Formula; Symmetry; Theory; Remark; Result
palladium platinum sulfide PdPtS₂; #47; r²SCAN+SOC; The undoped crystal's own electrons and holes change the coefficient by 10 μV/K or more up to 10¹⁹ per cm³ at 300 K, up to 10²⁰ at 600 K and up to 10²⁰ at 900 K, and the second set's often at heavier doping and lower temperature too. Those values hang on the gap, and on giving electrons and holes the same relaxation time. r2SCAN usually makes a gap too narrow. HSE06 gives these bands a gap of 0.96 eV; "intrinsic electrical conductivity in the c direction divided by the relaxation time at 300 K 0.066 ×10¹⁸ per Ω m s; intrinsic electrical conductivity in the c direction divided by the relaxation time at 600 K 1.4 ×10¹⁸ per Ω m s; intrinsic electrical conductivity in the c direction divided by the relaxation time at 900 K 5.5 ×10¹⁸ per Ω m s"
BaYAgSe3; Cmcm; HSE06+SOC; -; "ratio of a-axis electrical conductivity to relaxation time at 900 K without doping 2.9e-05 ×10¹⁸ per Ω m s; conductivity-to-relaxation-time ratio (undoped, b direction, 900 K) 1.4e-05 ×10¹⁸ per Ω m s; intrinsic electrical conductivity in the c direction divided by the relaxation time at 900 K 1.5e-05 ×10¹⁸ per Ω m s"
AgPS; #62; HSE06+SOC; -; "ratio of a-axis electrical conductivity to relaxation time at 600 K without doping 0.00037 ×10¹⁸ per Ω m s; ratio of a-axis electrical conductivity to relaxation time at 900 K without doping 0.010 ×10¹⁸ per Ω m s; conductivity-to-relaxation-time ratio (undoped, b direction, 600 K) 0.0050 ×10¹⁸ per Ω m s; conductivity-to-relaxation-time ratio (undoped, b direction, 900 K) 0.15 ×10¹⁸ per Ω m s; intrinsic electrical conductivity in the c direction divided by the relaxation time at 600 K 0.00055 ×10¹⁸ per Ω m s; intrinsic electrical conductivity in the c direction divided by the relaxation time at 900 K 0.015 ×10¹⁸ per Ω m s"
Bi2SnSe4; R-3m; r²SCAN+SOC; The undoped crystal's own electrons and holes change the coefficient by 10 μV/K or more up to 10¹⁹ per cm³ at 300 K, up to 10²⁰ at 600 K and up to 10²⁰ at 900 K, and the second set's often at heavier doping and lower temperature too. Those values hang on the gap, and on giving electrons and holes the same relaxation time. r2SCAN usually makes a gap too narrow. HSE06 gives these bands a gap of 0.20 eV; "undoped electrical conductivity over relaxation time at 300 K 0.24 ×10¹⁸ per Ω m s; undoped electrical conductivity over relaxation time at 600 K 1.7 ×10¹⁸ per Ω m s; undoped electrical conductivity over relaxation time at 900 K 4.2 ×10¹⁸ per Ω m s"
Pb7SnTe8; Fm-3m; HSE06+SOC; -; "undoped electrical conductivity over relaxation time at 300 K 0.59 ×10¹⁸ per Ω m s; undoped electrical conductivity over relaxation time at 600 K 1.7 ×10¹⁸ per Ω m s; undoped electrical conductivity over relaxation time at 900 K 4.1 ×10¹⁸ per Ω m s"
IrGeP; #31; HSE06+SOC; -; "intrinsic electrical conductivity in the c direction divided by the relaxation time at 300 K 0.00030 ×10¹⁸ per Ω m s; intrinsic electrical conductivity in the c direction divided by the relaxation time at 600 K 0.075 ×10¹⁸ per Ω m s; intrinsic electrical conductivity in the c direction divided by the relaxation time at 900 K 0.70 ×10¹⁸ per Ω m s"
bismuth indium sulfide BiIn₃S₄; #9; HSE06+SOC; -; "undoped electrical conductivity over relaxation time at 600 K 0.00020 ×10¹⁸ per Ω m s; undoped electrical conductivity over relaxation time at 900 K 0.011 ×10¹⁸ per Ω m s"
hafnium nickel silicide HfNiSi; #62; HSE06+SOC; -; "intrinsic electrical conductivity in the c direction divided by the relaxation time at 300 K 24 ×10¹⁸ per Ω m s; intrinsic electrical conductivity in the c direction divided by the relaxation time at 600 K 25 ×10¹⁸ per Ω m s; intrinsic electrical conductivity in the c direction divided by the relaxation time at 900 K 30 ×10¹⁸ per Ω m s"
magnesium nickel boride MgNi₃B₂; #181; r²SCAN+SOC; The undoped crystal's own electrons and holes change the coefficient by 10 μV/K or more up to 10²¹ per cm³ at 300 K, up to 10²¹ at 600 K and up to 10²¹ at 900 K, and the second set's often at heavier doping and lower temperature too. Those values hang on the overlap, and on giving electrons and holes the same relaxation time. r2SCAN can close a real gap; "undoped electrical conductivity over relaxation time at 300 K 66 ×10¹⁸ per Ω m s; undoped electrical conductivity over relaxation time at 600 K 77 ×10¹⁸ per Ω m s; undoped electrical conductivity over relaxation time at 900 K 88 ×10¹⁸ per Ω m s"
ErS2; P4/nmm; r²SCAN+SOC; The undoped crystal's own electrons and holes change the coefficient by 10 μV/K or more up to 10²⁰ per cm³ at 300 K, up to 10²¹ at 600 K and up to 10²¹ at 900 K, and the second set's often at heavier doping and lower temperature too. Those values hang on the overlap, and on giving electrons and holes the same relaxation time. r2SCAN can close a real gap; "ratio of a-axis electrical conductivity to relaxation time at 300 K without doping 940 ×10¹⁸ per Ω m s; ratio of a-axis electrical conductivity to relaxation time at 600 K without doping 940 ×10¹⁸ per Ω m s; ratio of a-axis electrical conductivity to relaxation time at 900 K without doping 940 ×10¹⁸ per Ω m s; intrinsic electrical conductivity in the c direction divided by the relaxation time at 300 K 1.9 ×10¹⁸ per Ω m s; intrinsic electrical conductivity in the c direction divided by the relaxation time at 600 K 1.9 ×10¹⁸ per Ω m s; intrinsic electrical conductivity in the c direction divided by the relaxation time at 900 K 2.0 ×10¹⁸ per Ω m s"
silver beryllium tin telluride Ag₂BeSnTe₄; #121; r²SCAN+SOC; The undoped crystal's own electrons and holes change the coefficient by 10 μV/K or more up to 10²⁰ per cm³ at 300 K, up to 10²⁰ at 600 K and up to 10²¹ at 900 K, and the second set's often at heavier doping and lower temperature too. Those values, of which some even have their sign reversed, hang on the overlap, and on giving electrons and holes the same relaxation time. r2SCAN can close a real gap; "undoped electrical conductivity over relaxation time at 300 K 8.5 ×10¹⁸ per Ω m s; undoped electrical conductivity over relaxation time at 600 K 12 ×10¹⁸ per Ω m s; undoped electrical conductivity over relaxation time at 900 K 16 ×10¹⁸ per Ω m s"
tetragonal TlInSe2; I4/mcm; r²SCAN+SOC; The undoped crystal's own electrons and holes change the coefficient by 10 μV/K or more up to 10¹⁸ per cm³ at 900 K, and the second set's often at heavier doping and lower temperature too. Those values hang on the gap, and on giving electrons and holes the same relaxation time. r2SCAN usually makes a gap too narrow. HSE06 gives these bands a gap of 0.89 eV; "undoped electrical conductivity over relaxation time at 600 K 0.0028 ×10¹⁸ per Ω m s; undoped electrical conductivity over relaxation time at 900 K 0.054 ×10¹⁸ per Ω m s"
CaHgSn; P63mc; r²SCAN+SOC; The undoped crystal's own electrons and holes change the coefficient by 10 μV/K or more up to 10²⁰ per cm³ at 300 K, up to 10²⁰ at 600 K and up to 10²⁰ at 900 K, and the second set's often at heavier doping and lower temperature too. Those values, of which some even have their sign reversed, hang on the overlap, and on giving electrons and holes the same relaxation time. r2SCAN can close a real gap. HSE06 gives these bands no gap; "ratio of a-axis electrical conductivity to relaxation time at 300 K without doping 49 ×10¹⁸ per Ω m s; ratio of a-axis electrical conductivity to relaxation time at 600 K without doping 56 ×10¹⁸ per Ω m s; ratio of a-axis electrical conductivity to relaxation time at 900 K without doping 63 ×10¹⁸ per Ω m s; intrinsic electrical conductivity in the c direction divided by the relaxation time at 300 K 21 ×10¹⁸ per Ω m s; intrinsic electrical conductivity in the c direction divided by the relaxation time at 600 K 25 ×10¹⁸ per Ω m s; intrinsic electrical conductivity in the c direction divided by the relaxation time at 900 K 31 ×10¹⁸ per Ω m s"
barium zinc arsenide Ba₃Zn₂As₄; #12; HSE06+SOC; -; "undoped electrical conductivity over relaxation time at 300 K 4.7 ×10¹⁸ per Ω m s; undoped electrical conductivity over relaxation time at 600 K 8.1 ×10¹⁸ per Ω m s; undoped electrical conductivity over relaxation time at 900 K 11 ×10¹⁸ per Ω m s"
AgCuCdSiSe₄; #82; HSE06+SOC; -; "ratio of a-axis electrical conductivity to relaxation time at 900 K without doping 0.0017 ×10¹⁸ per Ω m s; intrinsic electrical conductivity in the c direction divided by the relaxation time at 900 K 0.0015 ×10¹⁸ per Ω m s"
Ag₆SiO₄(SO₄); #141; r²SCAN+SOC; The undoped crystal's own electrons and holes change the coefficient by 10 μV/K or more up to 10¹⁹ per cm³ at 300 K, up to 10²⁰ at 600 K and up to 10²⁰ at 900 K, and the second set's often at heavier doping and lower temperature too. Those values, of which some even have their sign reversed, hang on the gap, and on giving electrons and holes the same relaxation time. r2SCAN usually makes a gap too narrow. HSE06 gives these bands a gap of 0.90 eV; "undoped electrical conductivity over relaxation time at 300 K 0.24 ×10¹⁸ per Ω m s; undoped electrical conductivity over relaxation time at 600 K 1.5 ×10¹⁸ per Ω m s; undoped electrical conductivity over relaxation time at 900 K 3.4 ×10¹⁸ per Ω m s"